DFT results

Q: What does PBEsol give for a sheet of BiSb3Se4Te2?
A: The lattice constant a is 4.104 Å, the lattice constant b is 7.122 Å, the mean distance to the nearest neighbour is 2.838 Å and the height between the outermost atoms is 7.178 Å.

Q: What does PBEsol give for NaMgHBr2 (Pmmm) (at 0.5 GPa)?
A: The lattice constant a is 3.692 Å, the lattice constant b is 3.741 Å, the lattice constant c is 7.409 Å, the density is 3.377 g/cm³, the mean distance to the nearest neighbour is 2.457 Å and the shortest distance from H to its first shell of neighbours is 1.846 Å.